First-principles data

When Si_Hf–v_O in monoclinic HfO₂ (P2₁/c) (charge +2, at a 3-fold site of O and a 4-fold site of O, C1 symmetry, local vibrational mode: the 2nd highest of 2) is calculated with r²SCAN (remark: its lab check passed, but had no case like this; may lie within the host's longitudinal optical band), the change in harmonic wavenumber when the defect's silicon-28 atom is replaced by silicon-30 is -7.8 cm⁻¹.

We ran r²SCAN on Au_Si–Hᵢ in diamond cubic Si (charge 0, Cs symmetry, local vibrational mode: the 2nd highest of 2, mainly a stretch of Si-H) (remark: the ground state's spin is unsure; less sure, as it changed much in a smaller cell; rough, as the stretch pulls hard on its neighbours) and found that its harmonic frequency shift on replacing the defect's hydrogen with deuterium is -282.4 cm⁻¹, its ν(H)/ν(D) (harmonic, H → D at the defect) is 1.374 and its ²⁸Si→³⁰Si isotope shift of the harmonic frequency for one Si atom 1.69 Å from the defect's H is -1.7 cm⁻¹.

We ran r²SCAN on B_Si–C_Si in α-quartz SiO₂ (P3₂21) (charge 0, C1 symmetry, local vibrational mode: the 4th highest of 6) (remark: its lab check passed, but had no case like this; may lie within the host's longitudinal optical band) and found that its harmonic isotopic shift Δν relative to ¹²C on ¹³C labeling of the defect's C atom is -21.4 cm⁻¹.